Computed values

formula & symmetry & system & method & remark & result \\
\hline
K$_{2}$Pt(OH)$_{6}$ & P$\bar{3}$, no. 147 & - & r²SCAN+rVV10 & - & volume 10.3 Å³ per atom \\
CaAlTaO5 & C2/c & Si on Al's site & r²SCAN with HSE06 band edges & further charges may be stable & transition level above valence band (+1/0) 4.82 eV; transition level below conduction band (+1/0) 0.73 eV \\
molybdenite (molybdenum(IV) sulfide) & P6$_{3}$/mmc, no. 194 & N atom occupying a S lattice site adjacent to a W atom occupying a Mo lattice site & HSE06 & - & net spin moment (charge 0) 1 μB; net spin moment (charge -1) 0 μB \\
lanthanum gold oxide LaAuO$_{3}$ & Pbcm, no. 57 & - & r2SCAN & - & calculated band gap 2.25 eV \\
barium vanadium oxide Ba$_{8}$V$_{7}$O$_{22}$ & C2/m, no. 12 & (001) face, Ba termination above O, from the bulk band edges & r²SCAN+U & The ionisation energy lies outside the usual range, so it may be wrong & ionization potential 1.67 eV \\
Tl2(IO3)3 & P-1 & O vacancy, site 2i at 0.41 0.2 0.41 & HSE06 & From another starting structure this defect rearranged the whole cell, so a lower form exists, its energies are upper limits, and its levels may be wrong & transition level above valence band (+2/0) 1.28 eV; transition level below conduction band (+2/0) 1.68 eV \\
BaCu$_{6}$Ge$_{2}$S$_{8}$ & Pbcm, no. 57 & K atom occupying a Ba lattice site, under the most favorable growth conditions for the defect & r²SCAN with HSE06 band edges & - & formation energy with Fermi level at valence band top (charge 0) 0.73 eV; formation energy with Fermi level at valence band top (charge -1) 0.82 eV \\
TiS (titanium(II) sulfide) & P$\bar{6}$m2, no. 187 & (0001) face, a half layer of S termination above Ti & r2SCAN & - & outer atoms move out from slab middle (S) -0.05 Å \\